wurtzite CuCl, -0.8% [1$\bar{1}$00] uniaxial strain by revPBE → lowest zone-center optical phonon frequency (negative if imaginary) 27.87 cm-1
orthorhombic ZnMgSeTe (Pmm2) by PBEsol+U → lowest zone-center optical phonon frequency (negative if imaginary) 53.06 cm-1
fluorite-type LuH$_{2}$ (Fm$\bar{3}$m) by PET-OMat-S (machine-learned potential) → lowest zone-center optical phonon frequency (negative if imaginary) 980.0 cm-1
2H-GaAs, +3.6% strain along the [0001] axis, no transverse cell relaxation by AM05 → lowest zone-center optical phonon frequency (negative if imaginary) 60.04 cm-1
In4PAs2Sb (P3m1) by PBEsol → lowest zone-center optical phonon frequency (negative if imaginary) 26.01 cm-1
hexagonal Na$_{3}$Sb (P6$_{3}$/mmc) by WC → lowest zone-center optical phonon frequency (negative if imaginary) 50.32 cm-1
orthorhombic Cu$_{3}$Rh (Cmmm), +1.5% equibiaxial strain in (001) by PBEsol → lowest zone-center optical phonon frequency (negative if imaginary) 87.19 cm-1
monoclinic Al$_{2}$GaScN$_{4}$ (Pm), -0.8% equibiaxial strain in (001) by PBE → lowest zone-center optical phonon frequency (negative if imaginary) 141.6 cm-1, ⟨ε$_{∞}$⟩ 5.529, long-wavelength refractive index n$_{∞}$ averaged over polarisation directions 2.351
AlB2N3 (Cm), +2% uniaxial strain along [001], other dimensions held by PBE → lowest zone-center optical phonon frequency (negative if imaginary) 170.5 cm-1, ⟨ε$_{∞}$⟩ 4.864
Mg2SnGeO6 (R3) by PBEsol → lowest zone-center optical phonon frequency (negative if imaginary) 168.9 cm-1, ⟨ε$_{∞}$⟩ 3.767, long-wavelength refractive index n$_{∞}$ averaged over polarisation directions 1.941, n$_{e}$ − n$_{o}$ -0.101
GaAlN2 (P3m1), -1.5% uniaxial strain along [0001] by PET-OMat-S (machine-learned potential) → lowest zone-center optical phonon frequency (negative if imaginary) 184.1 cm-1
trigonal ZrSi$_{4}$C$_{5}$ (P3m1) by PET-OMAD-S (machine-learned potential) → lowest zone-center optical phonon frequency (negative if imaginary) -34.42 cm-1
tetragonal Ni$_{4}$CoSi$_{10}$ (I4/m) by GFN1-xTB (tight binding) (remark: doubtful: it relaxed to a cell whose proportions differ from the given one's by over 8%) → lowest zone-center optical phonon frequency (negative if imaginary) -68.60 cm-1
orthorhombic ordered Ta$_{0.5}$Nb$_{0.5}$P (Pmm2) by LDA → lowest zone-center optical phonon frequency (negative if imaginary) 121.5 cm-1
half-Heusler BiPtY, +0.8% [001] uniaxial strain by MACE-MPA-0+D3(BJ) (machine-learned potential) → lowest zone-center optical phonon frequency (negative if imaginary) 119.6 cm-1
fluorite-type NiSi$_{2}$ by LDA → lowest zone-center optical phonon frequency (negative if imaginary) 314.3 cm-1
InGaSe2 (P-6m2) by LDA → lowest zone-center optical phonon frequency (negative if imaginary) 12.84 cm-1
trigonal Zr$_{2}$HfS$_{5}$Se (P3m1) by PET-OMat-S+D3(BJ) (machine-learned potential) → lowest zone-center optical phonon frequency (negative if imaginary) 26.12 cm-1
cubic HfCrSr$_{2}$O$_{6}$ (Fm$\bar{3}$m) by SevenNet-0 (machine-learned potential) → lowest zone-center optical phonon frequency (negative if imaginary) -108.6 cm-1
trigonal ordered AlSe$_{0.75}$S$_{0.25}$ (P3m1) by LDA → lowest zone-center optical phonon frequency (negative if imaginary) 20.80 cm-1
monoclinic AsSbSe$_{2}$Te (P2/m) by PET-MAD-S 1.6+D3(BJ) (machine-learned potential) → lowest zone-center optical phonon frequency (negative if imaginary) -78.60 cm-1
nickeline (NiAs) (P63/mmc) by PET-OMat-S (machine-learned potential) → lowest zone-center optical phonon frequency (negative if imaginary) 123.6 cm-1
cubic Ag$_{2}$Na (Fd$\bar{3}$m) by PBE → lowest zone-center optical phonon frequency (negative if imaginary) 58.52 cm-1
MnNiSeTe (P3m1) by PET-OMat-S (machine-learned potential) → lowest zone-center optical phonon frequency (negative if imaginary) 96.02 cm-1
tetragonal PbAgLaSb (P4/nmm) by PET-OMAD-S (machine-learned potential) → lowest zone-center optical phonon frequency (negative if imaginary) 34.40 cm-1
SnS$_{2}$, 2D slab, biaxial in-plane strain ε = +0.75% by LDA → lowest zone-center optical phonon frequency (negative if imaginary) 196.8 cm-1
cubic NbZrCaKO$_{6}$ (F$\bar{4}$3m) by AM05 → lowest zone-center optical phonon frequency (negative if imaginary) -182.0 cm-1
Ba2SiN2Cl2 (C2/m), on the lattice of Sr2SiN2Cl2 by PBE → lowest zone-center optical phonon frequency (negative if imaginary) 70.56 cm-1, ⟨ε$_{∞}$⟩ 3.883, long-wavelength refractive index n$_{∞}$ averaged over polarisation directions 1.970
rhombohedral Sb, -1.5% [1$\bar{1}$00] uniaxial strain by SevenNet-l3i5 (machine-learned potential) → lowest zone-center optical phonon frequency (negative if imaginary) 94.91 cm-1
α-YbH$_{2}$, -1% [100] uniaxial strain by PBEsol → lowest zone-center optical phonon frequency (negative if imaginary) 72.37 cm-1, ⟨ε$_{∞}$⟩ 4.828
NaAgSe (P4/nmm), -1.5% biaxial strain in the (001) plane by LDA → lowest zone-center optical phonon frequency (negative if imaginary) 49.32 cm-1
trigonal ordered GaTe$_{0.5}$Se$_{0.5}$ (P3m1), +0.8% equibiaxial strain in (0001) by MACE-MPA-0+D3(BJ) (machine-learned potential) → lowest zone-center optical phonon frequency (negative if imaginary) 23.77 cm-1